First-principles data

Crystal; Case; Method; Remark; Result
N on O's site in amorphous In-Ga-Zn oxide (In:Ga:Zn = 3:1:2); at an O site originally bonded to Zn at 1.93 Å, Zn at 1.94 Å, In at 2.05 Å; HSE06 (relaxed in HSE06); "a learned potential made the glass; not checked against measurements, and a related check on crystals missed; one site in one model"; "(+/0) thermodynamic transition level below the conduction band edge 0.86 eV; (0/-) thermodynamic transition level below the conduction band edge 0.35 eV; (+/-) thermodynamic transition level above the valence band edge 1.65 eV; (+/0) thermodynamic transition level above the valence band edge 1.40 eV; (0/-) thermodynamic transition level above the valence band edge 1.90 eV"
molecular O2 trapped interstitially in an amorphous In/Ga/Zn oxide, In:Ga:Zn = 4:1:1; at a site beside a void where it rests at charge 0 as a triplet O2 molecule, with O bonded to no metal, and O bonded to In at 2.59 Å; HSE06; "a learned potential made the glass; not checked against measurements, and a related check on crystals missed; one site in one model"; "(0/2-) thermodynamic transition level below the conduction band edge 0.44 eV; (0/-) thermodynamic transition level below the conduction band edge 0.75 eV; (-/2-) thermodynamic transition level below the conduction band edge 0.12 eV"
O interstitial in amorphous In-Ga-Zn-O (In:Ga:Zn = 5:1:3); at a site where it rests at charge 0 as a peroxide ion, with O bonded to In at 2.15 Å, In at 2.15 Å, Ga at 2.33 Å, and O bonded to Ga at 1.91 Å, In at 2.51 Å; r²SCAN; "a learned potential made the glass; not checked against measurements, and a related check on crystals missed; the RPA puts such levels lower in energy; one site in one model"; (0/2-) thermodynamic transition level below the conduction band edge 0.58 eV
O interstitial in amorphous Ga-Zn-O (Ga:Zn = 1:2); at a site where it rests at charge 0 as a peroxide ion, with O bonded to Zn at 1.97 Å, Ga at 2.21 Å, Zn at 2.24 Å, and O bonded to Zn at 1.93 Å, Zn at 2.00 Å; HSE06; "a learned potential made the glass; not checked against measurements, and a related check on crystals missed; a single hole may be bound too weakly; one site in one model; includes a lasting rearrangement of the glass"; "(-/2-) thermodynamic transition level below the conduction band edge 1.57 eV; (-/2-) thermodynamic transition level above the valence band edge 1.19 eV"
O interstitial in amorphous In-Zn-O (In:Zn = 1:2); at a site where it rests at charge 0 as a peroxide ion, with O bonded to Zn at 1.95 Å, Zn at 2.30 Å, In at 2.31 Å, and O bonded to Zn at 1.93 Å, Zn at 2.11 Å, Zn at 2.41 Å; HSE06; "a learned potential made the glass; not checked against measurements, and a related check on crystals missed; a single hole may be bound too weakly; one site in one model"; "(0/-) thermodynamic transition level below the conduction band edge 0.27 eV; (-/2-) thermodynamic transition level below the conduction band edge 0.82 eV; (0/-) thermodynamic transition level above the valence band edge 1.76 eV; (-/2-) thermodynamic transition level above the valence band edge 1.20 eV"
substitutional N on the O site in amorphous Ga-Zn-O (Ga:Zn = 5:1); at an O site originally bonded to Ga at 1.84 Å, Ga at 1.86 Å, Zn at 2.03 Å; r²SCAN; "a learned potential made the glass; not checked against measurements, and a related check on crystals missed; a single hole may be bound too weakly; one site in one model"; "(+/0) thermodynamic transition level below the conduction band edge 1.69 eV; (0/-) thermodynamic transition level below the conduction band edge 1.28 eV; (+/0) thermodynamic transition level above the valence band edge 0.69 eV; (0/-) thermodynamic transition level above the valence band edge 1.11 eV"
self-trapped-hole peroxide state (q = +2) in a-In-Ga-Zn-O with In:Ga:Zn = 3:1:1; on atoms within a few Å of an O site at the top of the valence band, originally bonded to Zn at 1.87 Å, Ga at 1.92 Å, In at 2.03 Å; DD-PBE0; "a learned potential made the glass; not checked against measurements, and a related check on crystals missed; one site in one model"; "(2+/0) thermodynamic transition level below the conduction band edge 1.41 eV; (2+/0) thermodynamic transition level above the valence band edge 1.38 eV"
H interstitial in amorphous In-Ga-Zn-O (In:Ga:Zn = 10:1:1); mean over sites; r²SCAN; "a learned potential made the glass; not checked against measurements; the RPA puts such levels lower in energy"; level depth E_C − ε(+1/-1) with charge -1 limited to the hydride form -1.44 eV